formula  symmetry  method  volume per atom [A^3/atom]
Fe1 H8 Mg2 Sr1  P3̄m1  DFT-LDA  9